DFT results

SevenNet-l3i5 (machine-learned potential) gives Sn substituting for P (SnP) (next to 1 Ga and 3 In) in rhombohedral ordered In<sub>0.5</sub>Ga<sub>0.5</sub>P<sub>0.5</sub>As<sub>0.5</sub> (space group R3m) (1/8 substitution) a substitutional energy of 1.12 eV.